Simulation summary

With DFT-r2SCAN, we obtain for LaAuPb [P63mc] (+0.75% shear strain between [1-100] and [0001]) (remark: without LO-TO splitting) a highest Γ-point phonon frequency of 138 cm^-1.

With DFT-PBEsol, we obtain for CdZrN2 [P3m1] a me* of 0.26 m_e.

Calculations on Cr3Si-type Mo₃Al (+0.75% isotropic strain within the (111) plane) with MGGAC (remark: doubtful: the average over energy may be far from the value at the Fermi level itself, and can even change the other way) yield a mean density of states in a window of roughly ±0.2 eV centred on EF of 0.462 states/eV per atom.

Calculations on MnPtNi4 [Cmmm] with AM05 (remark: doubtful: it includes the strain energy of another functional's geometry) yield a formation energy of -0.10 eV per atom.

Calculations on MgCdSe2 [Amm2] (-0.5% biaxial strain in the (100) plane) with DFT-HSE06 yield a cell volume per atom of 29.0 A^3/atom.

With revTPSS, we obtain for tetragonal ScPt₅As [No. 123] (with the lattice vectors of ScPt₅P) a mean density of states in a window of roughly ±0.2 eV centred on EF of 0.198 states/eV per atom.

With DFT-PBEsol, we obtain for hexagonal Zr₃Ir₂RhGa₃ [No. 189] a bulk elastic modulus of 177 GPa.

Calculations on trigonal V₂CoNi₂Si₄ [No. 156] with DFT-HSE06 (remark: doubtful) yield a cell volume per atom of 13.3 A^3/atom.

Calculations on monoclinic Hf₈Ir₄As₃P [No. 8] with r2SCAN+rVV10 yield a mean density of states in a window of roughly ±0.4 eV centred on EF of 0.507 states/eV per atom.

Experiment gives unstrained VO2 (P21/c) a band gap of 0.6 eV (298 K). Calculations on rutile VO₂ (under +0.75% shear between [110] and [001]) with PBEsol+U yield a calculated band gap of 0.00 eV.

With DFT-r2SCAN, we obtain for L10 VIr a Debye temperature derived from elastic moduli of 413.2 K.

With HSE06+D3(BJ), we obtain for orthorhombic C₂H₄S₂ [No. 33] a cell volume per atom of 13.8 A^3/atom.

With HSE06+D3, we obtain for orthorhombic C₄H₆O₂ [No. 43] a calculated band gap of 6.26 eV.

With DFT-r2SCAN, we obtain for NbCo4Mo [C2/m] a cell volume per atom of 12.8 A^3/atom.

With r2SCAN+D4, we obtain for monoclinic C₁₈H₁₀Te₂ [No. 14] a lowest zone-center optical phonon frequency (negative if imaginary) of 24.22 cm^-1, an orientationally averaged electronic relative permittivity εr,∞ of 4.107 and a mean long-wavelength refractive index of 2.026.

With DFT-PBEsol, we obtain for Pb2NbN3 [C2/c] a cell volume per atom of 18.2 A^3/atom.